DFT results

| compound | system | method | remark | result |
|---|---|---|---|---|
| extra O atom at an interstitial site near the amorphous Al2O3/amorphous InGaZn4O7 interface | 6.7 Å from interface 1 on the amorphous InGaZn4O7 side, 2 O neighbours at q = +2, 1 Ga, 1 In and 2 Zn neighbours at q = -2 | DFT-HSE06 | one site in one model; this method missed its lab check | U_eff = E(q+1) + E(q−1) − 2E(q) at q = +1 -0.07 eV; U_eff = E(q+1) + E(q−1) − 2E(q) at q = 0 1.25 eV; U_eff = E(q+1) + E(q−1) − 2E(q) at q = -1 -1.10 eV |
| interstitial O near the interface of SiO2 on GaN(1-100) | 0.7 Å into the amorphous SiO2 from interface 1, bonded to 2 Ga + 1 Si at charge +2, bonded to 1 Ga + 1 Si at charge -2 | HISS | one site in one model; the same calculation in HSE06 missed its lab check | U_eff = E(q+1) + E(q−1) − 2E(q) at q = -1 -0.03 eV |
| Si vacancy near the SiO2/4H-SiC interface on the polar faces (model 3) | 0.6 Å into 4H-SiC from interface 1, the Si face (0001) against SiO2, site bonded to 3 C + 1 O | HISS | one site in one model; the defect moves or rebonds away from this site; includes a wider rearrangement of the stack; its rebonding leaves an atom further out short of a bond; a broken-symmetry spin state; the same calculation in HSE06 missed its lab check | U_eff = E(q+1) + E(q−1) − 2E(q) at q = +1 0.96 eV; U_eff = E(q+1) + E(q−1) − 2E(q) at q = 0 0.54 eV |
| single oxygen vacancy near the interface between (100)-oriented orthorhombic HfO2 and the amorphous Al2O3 beneath it | at a depth of 1.0 Å in amorphous Al2O3 from interface 2, with 2 Al and 1 Hf nearest neighbors | TASK | one site in one model; a lower structure may be missing; the same calculation in HSE06 missed its lab check | U_eff = E(q+1) + E(q−1) − 2E(q) at q = +1 0.38 eV |
| Ga on Si's site near the interface of SiO2 on the polar faces of Al0.25Ga0.75N | 1.2 Å into the amorphous SiO2 from interface 2, the N face, (000-1), of Al0.25Ga0.75N against SiO2, at a site bonded to 1 N + 3 O | TASK | one site in one model; includes a wider rearrangement of the stack; involves a charge at which the stack's own anions bond to each other; the same calculation in HSE06 missed its lab check | U_eff = E(q+1) + E(q−1) − 2E(q) at q = 0 -1.00 eV |
| O vacancy near the a-Al2O3/ZnO(11-20) interface | interface 2, 5.6 Å into ZnO, 4×Zn coordination | DFT-HSE06 | one site in one model; this method missed its lab check | U_eff = E(q+1) + E(q−1) − 2E(q) at q = +1 -0.54 eV |
| B interstitial near the SiO2/Si(001) interface (model 2) | 0.6 Å into the Si from interface 1, bonded to 2 O + 1 Si at charge +1, bonded to 2 O + 1 Si at charge -1 | DFT-HSE06 | one site in one model; includes a wider rearrangement of the stack; not converged with the cell's size; this method missed its lab check | U_eff = E(q+1) + E(q−1) − 2E(q) at q = 0 0.79 eV |
| V_Ga near the interface of pseudomorphic Al0.5Ga0.5N on GaN(0001) | 1.6 Å from interface 1 toward the Al0.5Ga0.5N interior, Ga-face ((0001)) GaN abutting Al0.5Ga0.5N, 4 N neighbour shell | TASK | one site in one model; a broken-symmetry spin state; the same calculation in HSE06 missed its lab check | U_eff = E(q+1) + E(q−1) − 2E(q) at q = 0 0.87 eV |
| O interstitial near the interface between Al2O3 and Ga-terminated GaAs(001) | 2.4 Å into the GaAs from interface 2, the lower cation-terminated (001) face of GaAs against Al2O3, bonded to 1 As + 1 Ga at charge 0, bonded to 4 Ga at charge -2 | DFT-HSE06 | one site in one model; its depth differs with its charge; this method missed its lab check | U_eff = E(q+1) + E(q−1) − 2E(q) at q = -1 -2.69 eV |
| nitrogen incorporated in place of oxygen in an amorphous Ga-Zn-O network (Ga-to-Zn ratio of 1 to 1) | site-averaged | HISS | a learned potential made the glass; not checked against measurements, and a related check on crystals missed; a single hole may be bound too weakly | effective electron correlation energy (U) 0.64 eV |
| nitrogen vacancy (V_N) in the vicinity of the Al2O3/Al0.25Ga0.75N(0001) interface | 0.9 Å into Al0.25Ga0.75N from interface 2, N-polarity (000-1) face of Al0.25Ga0.75N touching Al2O3, 1 bonds to Al and 3 to Ga | DFT-r2SCAN | one site in one model; the defect moves or rebonds away from this site; includes a wider rearrangement of the stack; not converged with the cell's size; the same calculation in HSE06 missed its lab check | U_eff = E(q+1) + E(q−1) − 2E(q) at q = +2 -0.30 eV |
| oxygen vacancy near the interface between Al2O3 and As-terminated In0.5Ga0.5As(001) | d = 1.8 Å from interface 1 (upper As-terminated In0.5Ga0.5As(001)/a-Al2O3 interface) into amorphous Al2O3, coordinated by 4 Al | DFT-HSE06 | one site in one model; this method missed its lab check | U_eff = E(q+1) + E(q−1) − 2E(q) at q = -1 -0.34 eV |